Computed values

ZnCd5S6 (zinc cadmium sulfide) (P31m, No. 157) | GGA-PBE | mean atomic volume 25 Å3/atom
ZnSe (zinc selenide) (I-4m2, No. 119), neutral H_i, under +1.2% of biaxial strain in the (001) plane, 32-atom cell | GGA-PBEsol | maximum host-atom displacement 0.587 Å
HfGeO4 (Cmmm, No. 65), N_O (next to 1 Ge and 2 Hf), 6.25% N | GGA-PBEsol | net spin magnetic moment per cell 1 μB | largest atomic spin magnetic moment 0.715 μB
(0001)-oriented β-Si3N4 surface, 4.4 Å film | GGA-PBE | ⟨d_NN⟩ 1.675 Å | film thickness (nucleus to nucleus) 3.609 Å | minimum nearest-neighbour distance 1.617 Å
(11-20)-oriented ordered CdS0.8Se0.2 surface (R3m, No. 160), 8.3 Å film | PW91 | conduction band minimum below the vacuum level 4.0 eV
1T-HfS2, sheet, 2 layers | r2SCAN+D3(BJ) | cleavage energy E_cl 0.3 J/m²
Sc3MgC (scandium magnesium carbide) (Pm-3m, No. 221) | SevenNet-l3i5 (machine-learned potential) | mean atomic volume 19 Å3/atom
(010)-oriented ordered GeS0.25Se0.25Te0.5 surface (Cm, No. 8), 8.0 Å film | GGA-PBE | conduction band minimum below the vacuum level 4.0 eV
(10-10)-oriented hexagonal MnTe surface, 7.3 Å film | GGA-PBE (remark: not the ground state) | work function 4.6 eV; vs experimental value: MnTe (P63/mmc): work function 5.14 eV (film, UPS)
Al3Ga3Sb2P4 (Cm, No. 8) | GGA-PBEsol | mean bond length at the P site for 4-fold coordination 2.384 Å | mean bond length at the Sb site for 4-fold coordination 2.616 Å
stibnite Sb2S3, sheet, 2 layers | r2SCAN+D3(BJ) | VBM depth below vacuum 5.6 eV
(100)-oriented WGeSi surface (I4mm, No. 107), 8.2 Å film | optB86b-vdW | DOS within ~0.2 eV of E_F 0.560 states/eV per atom
WMoTe4 (Pmma), neutral W vacancy, 24-atom cell, from the pure elements | PET-MAD-S 1.6 (machine-learned potential) (remark: doubtful: it includes the strain energy of another functional's geometry) | defect formation energy 2.0 eV
LiGaO2 (lithium gallium oxide) (I41/amd, No. 141), (001) surface plane, 6.4 Å film | HSE | conduction band minimum below the vacuum level 3.8 eV
AlB2-type HfB2 | r²SCAN | DOS within ~0.4 eV of E_F 0.088 states/eV per atom
wurtzite AlP (P63mc) | r²SCAN (remark: doubtful: it includes the strain energy of another functional's geometry) | formation energy per atom -0.7 eV atom⁻¹; vs experimental value: AlP (F-43m): formation enthalpy -166.5 kJ/mol (single crystal, 298 K)
(001)-oriented rock salt NbC surface, 17.9 Å film | LDA | work function 4.0 eV; vs experimental value: NbC (Fm-3m): work function 4.02 eV (298 K)
WP2 (Cmc21), (010) surface, 11.1 Å film | GGA-PBEsol | ⟨d_NN⟩ 2.274 Å | film thickness (nucleus to nucleus) 10.15 Å | minimum nearest-neighbour distance 2.145 Å
NbPt2 (Immm), (001) surface, 16.9 Å film | MACE-MPA-0 (machine-learned potential) | E_surf 2.0 J/m²
(11-20)-oriented Al2GaPAs2 surface (P3m1, No. 156), 7.9 Å film | LDA | VBM depth below vacuum 5.6 eV
ordered In0.5Ga1.5O3 (R3, No. 146), Zn_Ga (site 2 of 3), 16.7% Zn | GGA-PBEsol (remark: doubtful) | net spin magnetic moment per cell 1 μB
In2Ga3AlAs6 (indium gallium aluminum arsenide) (Cm, No. 8) | PBE+D3(BJ) | formation energy per atom -0.3 eV atom⁻¹
LiInO2 (lithium indium oxide) (R-3m, No. 166), (11-20) surface plane, 9.5 Å film | GGA-PBEsol | conduction band minimum below the vacuum level 3.9 eV
ordered Mg0.5Cd0.5O (P4/mmm, No. 123) | GGA-PBEsol | B_0 150 GPa
(010)-oriented ordered In0.2Ga0.6Al0.2As surface (Imm2, No. 44), 6.1 Å film | GGA-PBEsol | ⟨d_NN⟩ 2.475 Å | film thickness (nucleus to nucleus) 4.719 Å | minimum nearest-neighbour distance 2.442 Å
wurtzite CdSe (P63mc), (11-20) surface, 6.5 Å film | HSE06@PBE | conduction band minimum below the vacuum level 3.8 eV; vs experimental value: CdSe (hexagonal, P63mc): electron affinity 4.95 eV
intermetallic Mo4CoPtNi2 (P4/mmm, No. 123) | GGA-PBEsol | net magnetization 0.1 Bohr magnetons per atom
(110)-oriented CsCl-type AgLi surface (Pm-3m, No. 221), 17.6 Å film | GGA-PBE (remark: doubtful) | DOS within ~0.2 eV of E_F 0.331 states/eV per atom
LaI3 (R-3) | PBE+D3(BJ) | theoretical density 4.676 g cm⁻³ | ⟨d_NN⟩ 3.159 Å | a-axis lattice constant 7.849 Å | lattice parameter c 20.75 Å | mean bond length at the La site for 6-fold coordination 3.160 Å; vs experimental value: LaI3 (Cmcm): density 5.63 g/cm³
low cristobalite (SiO2), neutral Va_Si, 24-atom cell | GGA-PBE | net spin magnetic moment per cell 4 μB | largest atomic spin magnetic moment 0.565 μB
Lu6ZnSnC2 (P4/mmm) | GGA-PBEsol | a-axis lattice constant 4.684 Å | lattice parameter c 9.380 Å
Zr3NbC4 (zirconium niobium carbide) (R-3m, No. 166) | GGA-PBE | formation energy per atom -0.9 eV atom⁻¹